DFT results

Compound & Space group & Functional & Calculated band-gap energy [eV] \\
\hline
CsCo2O6 & Fd-3m & r2SCAN & 0.00 \\
K$_4$HgAs$_2$ & R$\bar{3}$m, #166 & HSE06 & 1.36 \\
Ac$_2$MgO$_4$ & I4/mmm, #139 & HSE06 & 3.51 \\
ordered Mg$_{0.5}$Cd$_{0.5}$S & P2$_1$3, #198 & HSE06 & 2.39 \\